Compound; Space group; System; Theory; Remark; Result
cubic perovskite SrCoO3; Pm-3m; ISPIN = 1; MS2; doubtful; near-Fermi-level density of states (DOS, window half-width ≈ 0.4 eV) 0.926 states/eV per atom
Cu2InScO4; P2/m; -; DFT-PBE; -; electron effective mass m* 0.64 m_0
RbCd2AsTe; I-4m2; -; DFT-PBE; -; "density ρ 4.415 g/cm³; mean nearest-neighbor separation 2.892 angstrom; lattice parameter a 4.920 angstrom; cell parameter along the c axis 15.94 angstrom; average distance from the Te site to its 2 nearest neighbors 2.825 angstrom"
AlB3N4; Pmm2; -; TPSS; -; theoretical bandgap 2.63 eV
Pb2ZrRuO6; P4mm; at 7.5 GPa; DFT (LDA); -; "near-Fermi-level density of states (DOS, window half-width ≈ 0.2 eV) 0.452 states/eV per atom; largest local magnetic moment (spin contribution) 0.000 Bohr magnetons"
MnFeNi2; C2/m; uniaxially strained by -1% along [100]; DFT-PBE; not the ground state; "near-Fermi-level density of states (DOS, window half-width ≈ 0.2 eV) 1.525 states/eV per atom; mean carrier speed at the Fermi energy 2.159 10⁵ m/s; spin polarization around the Fermi energy 7.09 %; largest local magnetic moment (spin contribution) 2.128 Bohr magnetons; strain energy per atom 1.235 meV per atom; uniaxial stress (tension positive) -3.169 GPa"
Na3Cl2I; P-3m1; -; DFT-PBEsol; -; harmonic mean of the directional hole effective masses 0.759 m_0
413 MAX phase Ti4AlN3; -; biaxially strained by +1.6% in the (0001) plane; CHGNet 0.3.0 (machine-learned potential); -; "strain energy per atom 3.699 meV per atom; avg. in-plane stress (+ = tension) 3.295 GPa"